Q: What does r2SCAN+rVV10 give for AgMgInTe₃ [Cm, #8]?
A: The maximum eigenvalue of the hole effective-mass tensor is 33.66 mₑ, the energy separation between the highest and second-highest valence bands at the VBM k-point is 1.13 eV, the minimum energy spacing between the highest and second-highest valence bands near the band edge is 0.27 eV and the energy separation between the VBM and the opposite-spin valence band edge is 0.00 eV.

Task: estimate the r2SCAN result for Li₂SbF₅ [Cm, #8].
Answer: maximum eigenvalue of the hole effective-mass tensor 3.92 mₑ, energy separation between the highest and second-highest valence bands at the VBM k-point 2.19 eV, minimum energy spacing between the highest and second-highest valence bands near the band edge 2.06 eV and energy separation between the VBM and the opposite-spin valence band edge 0.00 eV